With PBEsol, we obtain for Ti2PtSiGe (Immm) a B_0 of 172 GPa.
Calculations on AuCr2Se4 (Fd-3m) with r2SCAN yield a B_0 of 80 GPa.
Calculations on Co3MnLa2P4 (P-4m2) with HSE06 yield a B_0 of 145 GPa.
Calculations on MnFeCoNi5 (Amm2) with r2SCAN yield a B_0 of 192 GPa.
Calculations on AlBi2RuO6 (R-3) with PBEsol yield a B_0 of 160 GPa.
Calculations on SnZn2Nb (P4/mmm) with PBEsol yield a B_0 of 125 GPa.
With r2SCAN, we obtain for Mg6Ni2Ag (P-3m1) (on the lattice of Mg6Ir2Ag) a B_0 of 67 GPa.
Calculations on TlAg2RbSe2 (P-3m1) with r2SCAN yield a B_0 of 35 GPa.
With r2SCAN, we obtain for Nb4Hf3N7 (C2/m) a B_0 of 279 GPa.
With HISS, we obtain for PtCoZr2Si2 (C2/m) a B_0 of 203 GPa.
With SevenNet-l3i5 (machine-learned potential), we obtain for La2W2C3 (C2/m) a B_0 of 122 GPa.
Calculations on NaScTe2 (P63/mmc) with PBEsol yield a B_0 of 36 GPa.
With MACE-MPA-0 (machine-learned potential), we obtain for AuCuCs2Cl6 (I4/mmm) a B_0 of 14 GPa.
With PET-OMAD-S (machine-learned potential), we obtain for SnBePSb (Cc) (with the lattice vectors of BeSnPAs) a B_0 of 97 GPa.
With r2SCAN, we obtain for W2Zr (P63/mmc) (with the lattice vectors of TiW2) a B_0 of 293 GPa.
With r2SCAN, we obtain for InKCs2Cl4 (Cm) a B_0 of 12 GPa.